Calculated properties

According to LAK on r2SCAN geometries, an O atom (bonded to 2 In, 1 Ga and 1 Zn; 2.74 Å from the defect) at interstitial H (charge +1; as a hydroxyl; nearest metals Ga at 2.5 Å, In at 2.7 Å, In at 2.8 Å, Ga at 3.1 Å and In at 3.1 Å) in InGaZnO₄ in the amorphous state (remark: such values missed their lab check; a learned potential made the glass) has a ¹⁷O quadrupole coupling constant (C_Q) of 1.89 MHz.
According to scalar-relativistic PBE0, the magnesium–niobium neutral-atom pair in isolation (lowest electronic state found, relative to the separate atoms) (remark: not checked against measurements) has an interatomic potential at 1.1 Å of 65.90 eV, an interatomic potential at 1.2 Å of 44.34 eV, an interatomic potential at 1.3 Å of 29.86 eV, an interatomic potential at 1.4 Å of 20.43 eV, an interatomic potential at 1.5 Å of 14.20 eV and an interatomic potential at 1.6 Å of 10.01 eV.